Computed values

With r2SCAN meta-GGA, we obtain for the (101) surface of Sc5Co4Pd6Al4Sb in I-4 a surface energy γ of 1.62 J m⁻².
With r2SCAN meta-GGA, we obtain for the (211) surface of Sr2Os2O7 in Fd-3m (remark: may be polar) a surface energy γ of 1.19 J m⁻².
With r2SCAN+U, we obtain for the (310) surface of V2SiO4 in Fd-3m a surface energy γ of 1.99 J m⁻².
Calculations on the (111) surface of KTlHfTiTe4 in P2/m with r2SCAN meta-GGA yield a surface energy γ of 0.23 J m⁻².
Calculations on the (11-20) surface of FrHgSb in P63/mmc with r2SCAN+rVV10 yield a surface energy γ of 0.34 J m⁻².
With r2SCAN meta-GGA, we obtain for the (201) surface of GeS2 in Cmcm (remark: perhaps lowered by a distortion) a surface energy γ of 0.06 J m⁻².
Calculations on the (11-1) surface of B4C in Cm with r2SCAN meta-GGA (remark: may be polar) yield a surface energy γ of 3.52 J m⁻².
Calculations on the (20-23) surface of AgCrS2 in P63mc with r2SCAN meta-GGA (remark: perhaps lowered by a distortion) yield a surface energy γ of 0.72 J m⁻².